Simulation summary

## AlAgSSe [Cc, monoclinic]
hybrid DFT (HSE06) results
density: 4.447 g/cm³
mean distance to the nearest neighbour: 2.370 Å
lattice constant a: 8.300 Å
lattice constant b: 8.307 Å
lattice constant c: 6.688 Å
β of the conventional cell: 127.2 °

## tetragonal HgAg2I4, neutral Hg vacancy, supercell size: 35 atoms, reference: pure elements
TM results
remark: doubtful: it includes the strain energy of another functional's geometry
defect formation energy: 1.88 eV

## MoPd7 [Fmmm], Cu substituting for Pd (next to 2 Mo and 10 Pd), 1 in 28
DFT (PBEsol) results
remark: doubtful: it relaxed to a cell whose proportions differ from the given one's by over 8%
substitution energy: 0.25 eV

## W2NbS5Te, neutral S vacancy (site 4 of 5) in a sheet, 27-atom supercell
DFT (r2SCAN) results
density of states within about 0.4 eV of the Fermi level: 0.224 states/eV per atom

## vanadium molybdenum gallium carbide (VMo3Ga2C2) [P3m1, trigonal], (11-20) slab, film thickness 4.5 Å
DFT (LDA) results
remark: doubtful: the average over energy may be far from the value at the Fermi level itself, and can even change the other way
density of states within about 0.2 eV of the Fermi level: 0.812 states/eV per atom

## Cd10SSe5Te4 [P1, triclinic], I at the Te position (site 1 of 4), 1/8 substitution
SevenNet-0 (machine-learned potential) results
substitution energy: -0.31 eV

## Ca3RhCu [Pmmn], (100) surface, 12.6 Å film
SOGGA results
work function: 2.97 eV

## intermetallic CaBi(1 1 0) surface [P4/mmm, tetragonal], film thickness 7.9 Å
DFT (r2SCAN) results
work function: 3.23 eV

## VCu3Se2Te2 [Cmm2, orthorhombic], Bi at the Te position, 1/8 substitution
DFT (r2SCAN) results
substitution energy: 1.74 eV

## V2AgO6 [P-1], (100) surface, 6.9 Å film
HISS results
remark: doubtful
ionization energy: 8.39 eV

## Cu2AgPSe4 [I-42m, tetragonal]
DFT (PBEsol) results
bulk modulus: 70 GPa

## H8N2ClF [F-43m, cubic]
vdW-DF3-opt2 results
volume: 7.7 Å³/atom